Calculated properties

Task: estimate the HSE06 with spin-orbit coupling result for Hg2Sb2HBr (space group R3m).
Answer: SOC-included electronic gap at the HSE06 level 0.40 eV

Q: What does HSE06 with spin-orbit coupling give for KAuPo (space group I-4m2)?
A: The SOC-included electronic gap at the HSE06 level is 0.00 eV, the E_inv (HSE06, negative for inverted bands) is -0.21 eV and the HSE06 topologically non-trivial gap is 0.00 eV.

Q: What does HSE06 with spin-orbit coupling give for ZnBiTe (space group R-3m)?
A: The SOC-included electronic gap at the HSE06 level is 0.00 eV and the HSE06 topologically non-trivial gap is 0.00 eV.

Task: estimate the HSE06 with spin-orbit coupling result for BiBr (space group P63/mmc).
Answer: SOC-included electronic gap at the HSE06 level 0.91 eV

Task: estimate the HSE06 with spin-orbit coupling result for ordered TaSe1.5S1.5 (space group P21/m).
Answer: SOC-included electronic gap at the HSE06 level 0.00 eV, E_inv (HSE06, negative for inverted bands) -0.22 eV and HSE06 topologically non-trivial gap 0.00 eV

Q: What does HSE06 with spin-orbit coupling give for Bi2Pb3O3 (space group P21/m)?
A: The SOC-included electronic gap at the HSE06 level is 0.43 eV and the HSE06 topologically non-trivial gap is 0.43 eV.

Q: What does HSE06 with spin-orbit coupling give for Ag2CsAs (space group R-3m)?
A: The SOC-included electronic gap at the HSE06 level is 0.00 eV.

Q: What does HSE06 with spin-orbit coupling give for rucklidgeite (Bi2PbTe4)?
A: The SOC-included electronic gap at the HSE06 level is 0.17 eV, the E_inv (HSE06, negative for inverted bands) is -0.47 eV and the HSE06 topologically non-trivial gap is 0.00 eV.

Task: estimate the HSE06 with spin-orbit coupling result for CsIO3 (space group Pm-3m).
Answer: SOC-included electronic gap at the HSE06 level 0.00 eV, E_inv (HSE06, negative for inverted bands) -3.63 eV and HSE06 topologically non-trivial gap 0.00 eV

Task: estimate the HSE06 with spin-orbit coupling result for TlNa2Sb (space group Fm-3m).
Answer: SOC-included electronic gap at the HSE06 level 0.35 eV, E_inv (HSE06, negative for inverted bands) 0.39 eV and HSE06 topologically non-trivial gap 0.00 eV

Task: estimate the HSE06 with spin-orbit coupling result for PbMg3O (space group Pm-3m).
Answer: SOC-included electronic gap at the HSE06 level 0.00 eV, E_inv (HSE06, negative for inverted bands) -0.75 eV and HSE06 topologically non-trivial gap 0.00 eV

Task: estimate the HSE06 with spin-orbit coupling result for Y4Ge3 (space group I-43d).
Answer: SOC-included electronic gap at the HSE06 level 0.00 eV

Task: estimate the HSE06 with spin-orbit coupling result for PtScAs (space group F-43m).
Answer: SOC-included electronic gap at the HSE06 level 0.23 eV and E_inv (HSE06, negative for inverted bands) -0.68 eV

Task: estimate the HSE06 with spin-orbit coupling result for BiNa2Cs (space group R-3m).
Answer: SOC-included electronic gap at the HSE06 level 0.00 eV and E_inv (HSE06, negative for inverted bands) -0.32 eV

Task: estimate the HSE06 with spin-orbit coupling result for BiPb2O2 (space group P21/m).
Answer: SOC-included electronic gap at the HSE06 level 0.33 eV and HSE06 topologically non-trivial gap 0.33 eV

Q: What does HSE06 with spin-orbit coupling give for Bi2Tl2BaSe2 (space group R-3m)?
A: The SOC-included electronic gap at the HSE06 level is 0.25 eV and the HSE06 topologically non-trivial gap is 0.25 eV.

Q: What does HSE06 with spin-orbit coupling give for BiHgCs (space group P63/mmc)?
A: The SOC-included electronic gap at the HSE06 level is 0.90 eV and the HSE06 topologically non-trivial gap is 0.90 eV.

Task: estimate the HSE06 with spin-orbit coupling result for Bi2Au3Na2Cs (space group P-3m1).
Answer: SOC-included electronic gap at the HSE06 level 0.00 eV, E_inv (HSE06, negative for inverted bands) -0.37 eV and HSE06 topologically non-trivial gap 0.00 eV

Q: What does HSE06 with spin-orbit coupling give for TlCa2Li (space group Fm-3m)?
A: The SOC-included electronic gap at the HSE06 level is 0.00 eV, the E_inv (HSE06, negative for inverted bands) is -0.10 eV and the HSE06 topologically non-trivial gap is 0.00 eV.

Q: What does HSE06 with spin-orbit coupling give for BiGaPo (space group R-3m)?
A: The SOC-included electronic gap at the HSE06 level is 0.00 eV and the HSE06 topologically non-trivial gap is 0.00 eV.

Q: What does HSE06 with spin-orbit coupling give for TlCsH (space group R-3m)?
A: The SOC-included electronic gap at the HSE06 level is 0.83 eV and the HSE06 topologically non-trivial gap is 0.83 eV.